Calculated properties

Zr2NiZnAl2 (C2/m), (010) surface, 7.6 Å film
functional: GGA-PBEsol
DOS within ~0.2 eV of E_F: 0.909 states/eV per atom